Simulation summary

Q: What does HSE06 give for a defect pair of a B atom occupying a C lattice site and a native C interstitial (B_C–Cᵢ) in 4H-carborundum (P6₃mc) (4H polytype, charge 0, spin 1/2, on the quasi-cubic site of C, about Cs symmetry, nucleus: C with 4 Si at 1.88 to 1.91 Å, 2.99 Å from the atom with the most spin) (remark: this charge is never the stable one)?
A: The principal ¹³C hyperfine value (smallest in size) is 10.8 MHz, the principal ¹³C hyperfine value (middle in size) is 11.0 MHz, the principal ¹³C hyperfine value (largest in size) is 14.1 MHz and the core-polarization part of the isotropic ¹³C hyperfine coupling is -0.08 MHz.